Calculated properties

r²SCAN gives L10 FePt (P4/mmm) (+1.6% biaxial strain in the (001) plane) (remark: doubtful) a ΔE vs. the undeformed cell of 6.358 meV per atom. PBE+D3 gives demicheleite-(Br) (BiSBr) (Pnma) (+3% biaxial strain in the (100) plane) a ΔE vs. the undeformed cell of 8.176 meV per atom and a mean in-plane stress (negative in compression) of 1.429 GPa. non-SCC DFTB (tight binding) gives β-quartz SiO2 (+1.6% equibiaxial strain in (10-10)) a ΔE vs. the undeformed cell of 4.475 meV per atom and a mean in-plane stress (negative in compression) of 3.439 GPa. PBEsol predicts that the barium strontium titanium oxide BaSrTi2O6 (P4/mmm) (+3.6% biaxial (110) strain at constant perpendicular cell length) has a ΔE vs. the undeformed cell of 36.99 meV per atom and a mean in-plane stress (negative in compression) of 12.57 GPa. SevenNet-l3i5 (machine-learned potential) gives NiFe (C2/m) (+0.75% biaxial strain in the (001) plane) a ΔE vs. the undeformed cell of 0.522 meV per atom and a mean in-plane stress (negative in compression) of 0.992 GPa. PBE predicts that ordered Ni3Ge0.5Si0.5 (P4/mmm) (under uniaxial strain of +2% in the [001] direction) has a ΔE vs. the undeformed cell of 2.485 meV per atom and a σ_uniaxial (tensile > 0) of 3.767 GPa. PBEsol gives ZnSiS3 (Cc) (-1.5% uniaxial strain along [001]) a ΔE vs. the undeformed cell of 1.267 meV per atom and a σ_uniaxial (tensile > 0) of -1.279 GPa. MACE-MPA-0 (machine-learned potential) gives a 2D slab of C (uniaxially strained in-plane by -1%, normal to a shortest lattice vector) a ΔE vs. the undeformed cell of 2.316 meV per atom and a σ2D (uniaxial, tensile positive) of -2.860 N/m. PBEsol predicts that NaCl-type MgSe (-1.2% equibiaxial strain in (111)) has a ΔE vs. the undeformed cell of 2.645 meV per atom and a mean in-plane stress (negative in compression) of -1.729 GPa. SevenNet-l3i5 (machine-learned potential) predicts that the lanthanum ruthenium aluminum oxide La2RuAlO6 (R-3) (under uniaxial strain of -0.5% in the [0001] direction) has a ΔE vs. the undeformed cell of 0.138 meV per atom and a σ_uniaxial (tensile > 0) of -0.733 GPa. PET-OMat-S+D3(BJ) (machine-learned potential) predicts that ordered Ge0.5Si0.5O2 (P21) (+1.5% equibiaxial strain in (001)) has a ΔE vs. the undeformed cell of 1.127 meV per atom and a mean in-plane stress (negative in compression) of 0.853 GPa. MACE-MPA-0 (machine-learned potential) predicts that the magnesium cadmium zinc oxide MgCd2ZnO4 (Pm) (-0.8% equibiaxial strain in (100)) has a ΔE vs. the undeformed cell of 0.772 meV per atom and a mean in-plane stress (negative in compression) of -1.088 GPa.